Simulation summary

2H-WS2 (space group P63/mmc), vacancy of S, net spin 0 μB at charge 0 and 1 μB at charge -1 by DD-r²SCAN (remark: such values missed their lab check) -> FWHM at 0 K of the luminescence from electron capture by a centre of charge 0 0.10 eV, 0 K emission peak width (FWHM) for capture of a VBM hole by the -1 charge state 0.09 eV